{"formula": "the reaction RuCl2* + H* → RuCl* + HCl* on Al/Ru-terminated RuAl(110)", "xc": "rev-vdW-DF2", "remark": "the barrier may be too low, as DFT didn't follow the whole path; the saddle is mainly another motion than the bond's breaking", "Ru-Cl bond length in the transition state (breaking bond) [angstrom]": 3.80, "forming Cl-H bond distance at the TS [angstrom]": 1.31, "transition-state imaginary-mode wavenumber with immobile slab atoms, sign dropped [cm⁻¹]": 125, "net adsorbate charge at the transition state from Bader analysis [e]": -0.76, "ZPE correction to the forward barrier [eV]": -0.01}